Formula; Space group; Case; Method; Remark; Electron effective mass m* [m₀]
MgZn5O6; R3; -; PBEsol+D3(BJ); -; 0.19
monoclinic Cs2HgCl4 (cesium tetrachloromercurate); No. 4; +0.8% biaxial strain in the (010) plane; PBEsol+D3(BJ); doubtful: it relaxed to a cell whose proportions differ from the given one's by over 8%; 0.53
hexagonal Li2InGaO4; No. 187; -; PBE; -; 0.32
TaNbV2O10; Amm2; +3% biaxial strain in the (001) plane; PW91; doubtful; 1.17
tetragonal Pb2ZrTiO6 (PZT 50/50); No. 123; -; r²SCAN+rVV10; doubtful; 0.80
InAlO3; R3c; -; r2SCAN; -; 0.31
AlN; -; sheet; PBEsol; -; 0.49
trigonal Mg6S4TeSe; No. 143; -3.6% biaxial strain in the (0001) plane, other dimensions held; PBEsol; -; 0.24
tetragonal Ge2CO2; No. 119; -; PBE+D3(BJ); -; 0.27
In4Se3S; P3m1; -; LDA; -; 0.07
trigonal WMoS3Se; No. 156; +1% biaxial strain in the (0001) plane; optB88-vdW; -; 0.44
monoclinic LuScSi2O7; No. 5; +5.4% shear strain between [010] and [001]; PBEsol; -; 2.18
monoclinic Zn2HgS2Se; No. 8; -; PBEsol+D3(BJ); -; 0.10
trigonal InAlN2; No. 156; +3.6% shear strain between [1-100] and [0001]; PBE+D3; -; 0.12
rhombohedral GaAl3O6; No. 148; +2% uniaxial strain along [11-20]; PBEsol; -; 0.34
cubic Al4Sb3As; No. 215; -; PBEsol; -; 0.16
tetragonal SrCaTiSnO6; No. 82; -1.5% biaxial strain in the (100) plane, other dimensions held; PBE; doubtful; 0.77
monoclinic InGa3N4; No. 7; -; PBE; -; 0.11
cubic calcium hafnate; -; at 9 GPa; LDA; -; 0.45
Sc4Al3N7; Immm; -1.2% biaxial strain in the (001) plane; PBEsol; doubtful; 0.29
monoclinic Li2AgBr3; No. 12; -; PBEsol; -; 0.31
rhombohedral SnC (tin carbide); No. 160; +1.5% biaxial strain in the (0001) plane; PBE; -; 0.06
orthorhombic Al4SbAs3; No. 25; -; PBEsol; -; 0.20
rhombohedral Lu4Ti3O12; No. 148; -3% biaxial strain in the (0001) plane, other dimensions held; mBJ; doubtful; 2.50
tetragonal ZnPb3O4; No. 99; -; PBE+D3(BJ); -; 0.45
hexagonal K6ZnTe4; No. 186; -; PBE; -; 0.27
monoclinic In2GaAlO6; No. 8; -; PBE+D3(BJ); -; 0.22
Na2TaNbO6; R-3; -; LDA; doubtful; 0.47
rhombohedral MgMnO3; No. 148; -; PBE; -; 4.62
4H-germanium carbide; No. 186; -; GFN1-xTB (tight binding); -; 0.35
CsLiTa2O6; P4/mmm; -; PBEsol; -; 0.39
HfZrSeS3O2; -; 2D slab, -2% biaxial strain in its plane; LDA; -; 0.74